Calculated properties

Crystal; Theory; W_sep [J m-2]; Interfacial spacing d [angstrom]
Nb-ended Nb₂AlC(0001)–cadmium(0001) interface; r²SCAN+rVV10; 3.23; 2.43